DFT results

Formula & System & Theory & Remark & E_B(Cu 2p3/2) (E_F = 0, calibrated to one experimental line) [eV] & Cu 2p3/2 core-level shift with respect to the substrate line [eV] & Initial-state component of the Cu 2p3/2 binding energy shift with respect to the substrate line [eV] & Final-state component of the Cu 2p3/2 CLS (referenced to the substrate line) [eV] \\
\hline
adsorbate-free Cu(111) & surface Cu atom (bonded to H and 9 Cu, and to Si of the adsorbate; 0.1 Å above the adsorbate-free surface's top heavy atom; one of 2 alike) beside reacted Si2H6 (split into 2 × SiH3 (on Cu)), coverage 1.14 per nm² & r2SCAN ΔSCF on r2SCAN+rVV10 geometries & its lab check passed, but had no case like this; other products may be lower & 933.01 & 0.21 & 0.27 & -0.06 \\